rev-vdW-DF2 gives the reaction SiH3CH3* → CH3* + SiH3* on Si-terminated MnP-type RhSi(011) (axes b < a < c) precovered with 10.1 F per nm² (periodic surface cell of 1.58 square nanometres) (remark: the layer has a lower arrangement that the search missed; the saddle has no imaginary mode on a rigid slab; the surface itself rearranges; counts from the reactant's rearranged layer; the top may be too high, as its layer is in a higher form than the reactant's; may include a further rebuilding of the surface) a C-Si distance in the transition state (breaking bond) of 2.62 Å, a net Bader charge on the adsorbate in the transition state of -0.08 e and a zero-point correction to the forward barrier of -0.06 eV.